[DFT-r2SCAN] quartz-type BPO4 (P3121), at 300 K: lattice thermal conductivity (a) = 10 W/(m K), lattice thermal conductivity (b) = 10 W/(m K), lattice thermal conductivity (c) = 22 W/(m K)
[DFT-r2SCAN] BeGeAs2 (I-42d), at 600 K: lattice thermal conductivity (a) = 21 W/(m K), lattice thermal conductivity (b) = 21 W/(m K), lattice thermal conductivity (c) = 20 W/(m K)
[DFT-r2SCAN] HfCr3Cu2Se8 (R-3m), evaluated at temperature T = 600 K (remark: metallic, and in good metals electrons carry most of the heat; the lattice part leaves out scattering by electrons, so may be too high): lattice thermal conductivity = 2.4 W/(m K), isotopically pure lattice thermal conductivity = 2.4 W/(m K), lattice thermal conductivity in 100 nm grains = 1.5 W/(m K), lattice thermal diffusivity = 1.2 mm²/s, isochoric heat capacity = 1.96 MJ/(m³ K), heat capacity weighted anharmonic linewidth percent of frequency = 2.9
[DFT-r2SCAN] beta-PbO2, evaluated at temperature T = 600 K: lattice thermal conductivity (a) = 5.3 W/(m K), lattice thermal conductivity (b) = 5.3 W/(m K), lattice thermal conductivity (c) = 6.4 W/(m K)
[r2SCAN+U] Ta2TiO6 (P42/mnm), evaluated at temperature T = 600 K: lattice thermal conductivity (a) = 4.3 W/(m K), lattice thermal conductivity (b) = 4.3 W/(m K), lattice thermal conductivity (c) = 3.5 W/(m K)
[r2SCAN+rVV10] Ba2TeS (R-3m), at 300 K: lattice thermal conductivity = 3.5 W/(m K), isotopically pure lattice thermal conductivity = 3.5 W/(m K), lattice thermal conductivity in 100 nm grains = 2.5 W/(m K), lattice thermal diffusivity = 3.2 mm²/s, isochoric heat capacity = 1.08 MJ/(m³ K), heat capacity weighted anharmonic linewidth percent of frequency = 1.9
[DFT-r2SCAN] HfAlCuS4 (Imma), evaluated at temperature T = 300 K: lattice thermal conductivity (a) = 3.9 W/(m K), lattice thermal conductivity (b) = 4.4 W/(m K), lattice thermal conductivity (c) = 3.2 W/(m K)
[DFT-r2SCAN] Nb2Mg3O8 (C2/m), evaluated at temperature T = 600 K: lattice thermal conductivity = 5.3 W/(m K), isotopically pure lattice thermal conductivity = 5.3 W/(m K), lattice thermal conductivity in 100 nm grains = 4.1 W/(m K), lattice thermal diffusivity = 1.6 mm²/s, isochoric heat capacity = 3.21 MJ/(m³ K), heat capacity weighted anharmonic linewidth percent of frequency = 3.6
[DFT-r2SCAN] VGaMg2O6 (R3), evaluated at temperature T = 600 K: lattice thermal conductivity (a) = 2.3 W/(m K), lattice thermal conductivity (b) = 2.3 W/(m K), lattice thermal conductivity (c) = 2.3 W/(m K)
[r2SCAN+rVV10] Al2SrSe2S2 (Cccm), evaluated at temperature T = 600 K: lattice thermal conductivity (a) = 2.2 W/(m K), lattice thermal conductivity (b) = 1.1 W/(m K), lattice thermal conductivity (c) = 0.98 W/(m K)
[r2SCAN+U] V2Ni2BaO8 (R-3), evaluated at temperature T = 600 K: lattice thermal conductivity = 2.0 W/(m K), isotopically pure lattice thermal conductivity = 2.0 W/(m K), lattice thermal conductivity in 100 nm grains = 1.8 W/(m K), lattice thermal diffusivity = 0.67 mm²/s, isochoric heat capacity = 2.99 MJ/(m³ K), heat capacity weighted anharmonic linewidth percent of frequency = 5.3
[r2SCAN+rVV10] ordered Cd0.2Zn0.8Te0.8Se0.2 (Imm2), evaluated at temperature T = 300 K: lattice thermal conductivity (a) = 8.8 W/(m K), lattice thermal conductivity (b) = 6.4 W/(m K), lattice thermal conductivity (c) = 7.5 W/(m K)
[DFT-r2SCAN] Ba2CuAs2O8 (C2/m), evaluated at temperature T = 600 K: lattice thermal conductivity (a) = 1.2 W/(m K), lattice thermal conductivity (b) = 1.4 W/(m K), lattice thermal conductivity (c) = 1.1 W/(m K)
[DFT-r2SCAN] RuLa2NaO6 (P21/c), evaluated at temperature T = 600 K: lattice thermal conductivity = 1.7 W/(m K), isotopically pure lattice thermal conductivity = 1.7 W/(m K), lattice thermal conductivity in 100 nm grains = 1.4 W/(m K), lattice thermal diffusivity = 0.57 mm²/s, isochoric heat capacity = 2.93 MJ/(m³ K), heat capacity weighted anharmonic linewidth percent of frequency = 6.6
[r2SCAN+rVV10] AlInZnTeSe3 (P1), evaluated at temperature T = 600 K: lattice thermal conductivity (a) = 2.7 W/(m K), lattice thermal conductivity (b) = 2.6 W/(m K), lattice thermal conductivity (c) = 2.8 W/(m K)
[DFT-r2SCAN] Pb2UO2(PO4)2 (P-1), at 300 K: lattice thermal conductivity = 1.0 W/(m K), isotopically pure lattice thermal conductivity = 1.0 W/(m K), lattice thermal conductivity in 100 nm grains = 0.86 W/(m K), lattice thermal diffusivity = 0.53 mm²/s, isochoric heat capacity = 1.90 MJ/(m³ K), heat capacity weighted anharmonic linewidth percent of frequency = 3.6